First-principles data

(112̄0) AlBiCdTe surface [#160] by r²SCAN+rVV10 → electron affinity (semilocal DFT) 4.39 eV, VBM depth below vacuum (semi-local functional) 4.83 eV
(010) CdGeLi₂S₄ surface [#31] by r²SCAN+rVV10 → electron affinity (semilocal DFT) 3.43 eV, VBM depth below vacuum (semi-local functional) 6.26 eV
Sr₃WO₆ (tristrontium tungstate) [#148], (112̄0) slab by r²SCAN+rVV10 (remark: from the mean of two faces 0.7 eV apart; about 0.3 eV less on a face of like energy) → electron affinity (semilocal DFT) 1.13 eV, VBM depth below vacuum (semi-local functional) 4.81 eV
(0001) BiInSe₃ surface [#160] by r²SCAN+rVV10 (remark: from the mean of two unlike faces) → electron affinity (semilocal DFT) 4.94 eV, VBM depth below vacuum (semi-local functional) 5.83 eV